DFT results

* Zn2InAsO6 [C2/c]: r2SCAN electron density of states mass 0.24 m_e, effective density of conduction states at 300 K 2.9e+18 per cm³, distance to the next conduction band 2.92 eV, hole mass 3.6 m_e, hole density of states mass 4.1 m_e, effective density of valence states at 300 K 2.1e+20 per cm³
* CsCmW2O8 [C2/c]: r2SCAN electron density of states mass 5.9 m_e, effective density of conduction states at 300 K 3.6e+20 per cm³, distance to the next conduction band of its spin 0.07 eV, hole mass 16 m_e, hole density of states mass 18 m_e, effective density of valence states at 300 K 1.9e+21 per cm³
* Mn2Zr3S8 [C2/m]: r2SCAN electron density of states mass 1.5 m_e, effective density of conduction states at 300 K 4.7e+19 per cm³, distance to the next conduction band of its spin 0.14 eV, hole mass 2.0 m_e, hole density of states mass 3.2 m_e, effective density of valence states at 300 K 1.4e+20 per cm³
* RbLi2I3O9 [P2_1/c]: r2SCAN electron density of states mass 8.4 m_e, effective density of conduction states at 300 K 6.1e+20 per cm³, distance to the next conduction band 0.00 eV, hole mass 6.1 m_e, hole density of states mass 9.1 m_e, effective density of valence states at 300 K 6.9e+20 per cm³
* C2H10CrN2O4 [P2_12_12_1]: r2SCAN+U+rVV10 electron density of states mass 22 m_e, effective density of conduction states at 300 K 2.7e+21 per cm³, distance to the next conduction band 0.00 eV, hole mass 33 m_e, hole density of states mass 24 m_e, effective density of valence states at 300 K 2.9e+21 per cm³
* BaB4O6F2 [P2_1/c]: r2SCAN electron density of states mass 0.63 m_e, effective density of conduction states at 300 K 1.3e+19 per cm³, distance to the next conduction band 0.28 eV, hole mass 7.5 m_e, hole density of states mass 9.2 m_e, effective density of valence states at 300 K 7e+20 per cm³
* CdBaSbCl [P4/nmm]: r2SCAN+rVV10 electron density of states mass 0.29 m_e, effective density of conduction states at 300 K 4e+18 per cm³, distance to the next conduction band 1.52 eV, hole mass 0.46 m_e, hole density of states mass 1.5 m_e, effective density of valence states at 300 K 4.4e+19 per cm³
* Nb2Ba4O9 [P-3m1]: r2SCAN electron density of states mass 3.1 m_e, effective density of conduction states at 300 K 1.4e+20 per cm³, distance to the next conduction band 0.00 eV, hole mass 3.3 m_e, hole density of states mass 4.3 m_e, effective density of valence states at 300 K 2.3e+20 per cm³
* Na4PoSe [P4/mmm]: r2SCAN+rVV10 electron density of states mass 0.22 m_e, effective density of conduction states at 300 K 2.6e+18 per cm³, distance to the next conduction band 1.28 eV, hole mass 1.1 m_e, hole density of states mass 6.5 m_e, effective density of valence states at 300 K 4.1e+20 per cm³
* FeF2 [Pbcn]: r2SCAN+U electron density of states mass 0.55 m_e, effective density of conduction states at 300 K 1e+19 per cm³, distance to the next conduction band of its spin 0.46 eV, hole mass 24 m_e, hole density of states mass 18 m_e, effective density of valence states at 300 K 1.9e+21 per cm³
* HfFeIrAl [F-43m]: r2SCAN electron density of states mass 4.2 m_e, effective density of conduction states at 300 K 2.1e+20 per cm³, distance to the next conduction band 0.00 eV, hole mass 0.34 m_e, hole density of states mass 0.82 m_e, effective density of valence states at 300 K 1.9e+19 per cm³
* Ag3InZrTe4 [P-43m]: r2SCAN+rVV10 electron density of states mass 1.7 m_e, effective density of conduction states at 300 K 5.5e+19 per cm³, distance to the next conduction band 0.40 eV, hole mass 4.0 m_e, hole density of states mass 12 m_e, effective density of valence states at 300 K 1e+21 per cm³
* MgAg2SiS4 [I-4]: r2SCAN electron density of states mass 0.26 m_e, effective density of conduction states at 300 K 3.3e+18 per cm³, distance to the next conduction band 0.76 eV, hole mass 1.5 m_e, hole density of states mass 3.4 m_e, effective density of valence states at 300 K 1.6e+20 per cm³
* MnS2O4As2F12 [Fdd2]: r2SCAN+U electron density of states mass 20 m_e, effective density of conduction states at 300 K 2.2e+21 per cm³, distance to the next conduction band of its spin 0.00 eV, hole density of states mass 19 m_e, effective density of valence states at 300 K 2.1e+21 per cm³, distance to the next valence band of its spin 0.28 eV
* SiO2 [C2/m]: r2SCAN electron density of states mass 0.68 m_e, effective density of conduction states at 300 K 1.4e+19 per cm³, distance to the next conduction band 1.52 eV, hole density of states mass 23 m_e, effective density of valence states at 300 K 2.8e+21 per cm³, distance to the next valence band 0.06 eV
* Gd4CaON4 [I4/m]: r2SCAN electron density of states mass 0.35 m_e, effective density of conduction states at 300 K 5.1e+18 per cm³, distance to the next conduction band of its spin 1.51 eV, distance to the conduction bottom of the other spin 0.58 eV, hole mass 0.43 m_e, hole density of states mass 0.48 m_e
* C14H8Br6 [P-1]: r2SCAN+rVV10 electron density of states mass 3.1 m_e, effective density of conduction states at 300 K 1.4e+20 per cm³, distance to the next conduction band 0.15 eV, hole mass 7.3 m_e, hole density of states mass 6.3 m_e, effective density of valence states at 300 K 4e+20 per cm³
* TiMnKSe3 [P-1]: r2SCAN electron density of states mass 2.3 m_e, effective density of conduction states at 300 K 9e+19 per cm³, distance to the next conduction band of its spin 0.15 eV, distance to the conduction bottom of the other spin 0.05 eV, hole mass 5.4 m_e, hole density of states mass 5.8 m_e
* KYSeS [R3m]: r2SCAN+rVV10 electron density of states mass 1.4 m_e, effective density of conduction states at 300 K 4.3e+19 per cm³, distance to the next conduction band 2.31 eV, hole mass 0.82 m_e, hole density of states mass 1.6 m_e, effective density of valence states at 300 K 5.1e+19 per cm³
* SrCF [C2/m]: r2SCAN electron density of states mass 1.7 m_e, effective density of conduction states at 300 K 5.6e+19 per cm³, distance to the next conduction band 1.98 eV, hole mass 15 m_e, hole density of states mass 13 m_e, effective density of valence states at 300 K 1.2e+21 per cm³
* CdSO4 [Cmcm]: r2SCAN electron density of states mass 0.44 m_e, effective density of conduction states at 300 K 7.4e+18 per cm³, distance to the next conduction band 2.97 eV, hole mass 1.9 m_e, hole density of states mass 1.9 m_e, effective density of valence states at 300 K 6.4e+19 per cm³
* Na2CaMnCl6 [R3]: r2SCAN+U+rVV10 electron density of states mass 16 m_e, effective density of conduction states at 300 K 1.6e+21 per cm³, distance to the next conduction band of its spin 0.00 eV, distance to the conduction bottom of the other spin 0.13 eV, hole mass 6.9 m_e, hole density of states mass 7.4 m_e
* CrOSe [C2/m]: r2SCAN electron density of states mass 3.5 m_e, effective density of conduction states at 300 K 1.7e+20 per cm³, distance to the next conduction band of its spin 0.84 eV, hole mass 0.78 m_e, hole density of states mass 1.6 m_e, effective density of valence states at 300 K 4.9e+19 per cm³
* VSn2KBr8 [P-1]: r2SCAN+U+rVV10 electron density of states mass 16 m_e, effective density of conduction states at 300 K 1.6e+21 per cm³, distance to the next conduction band of its spin 1.01 eV, hole mass 5.8 m_e, hole density of states mass 6.2 m_e, effective density of valence states at 300 K 3.9e+20 per cm³